Ti2ZnGa in P4/mmm; HSEsol; frequency of the lowest Γ-point optical mode (negative values denote imaginary frequencies): 165.3 cm-1
MgAl8 in #139; DFT-r2SCAN; frequency of the lowest Γ-point optical mode (negative values denote imaginary frequencies): 172.9 cm-1
NiSn in #59; HSE03; frequency of the lowest Γ-point optical mode (negative values denote imaginary frequencies): 78.29 cm-1
hcp Co in P63/mmc, +1.5% shear strain between [1-100] and [0001]; DFT-HSE06 (remark: doubtful: it relaxed to a cell whose proportions differ from the given one's by over 8%); frequency of the lowest Γ-point optical mode (negative values denote imaginary frequencies): -410.2 cm-1
Cr2Pt in Fd-3m; DFT-r2SCAN; frequency of the lowest Γ-point optical mode (negative values denote imaginary frequencies): 86.17 cm-1
Ti3In2 in R-3m; PET-OMat-S (machine-learned potential); frequency of the lowest Γ-point optical mode (negative values denote imaginary frequencies): 112.3 cm-1
Zr6AuAg in #200; DFT-PBEsol; frequency of the lowest Γ-point optical mode (negative values denote imaginary frequencies): 93.22 cm-1; electron-phonon coupling constant λ: 0.800; average distance an electron travels between collisions at room temperature: 2.339 nm
Sc3In3Al2N8 in #10, -2% uniaxial strain along [010]; DFT-r2SCAN; frequency of the lowest Γ-point optical mode (negative values denote imaginary frequencies): 88.38 cm-1; average electronic part of the relative permittivity: 7.505; isotropically averaged refractive index n(λ → ∞): 2.740
MoNi2 in #227; DFT-r2SCAN; frequency of the lowest Γ-point optical mode (negative values denote imaginary frequencies): 120.8 cm-1
BaAuZnIn in R3m; PET-OMAD-S (machine-learned potential); frequency of the lowest Γ-point optical mode (negative values denote imaginary frequencies): 59.55 cm-1
wurtzite SiGe, +3.6% shear strain between [11-20] and [0001]; DFT-HSE06; frequency of the lowest Γ-point optical mode (negative values denote imaginary frequencies): 76.82 cm-1
CsKLi2Se2 in P4mm; MACE-MPA-0 (machine-learned potential); frequency of the lowest Γ-point optical mode (negative values denote imaginary frequencies): 63.69 cm-1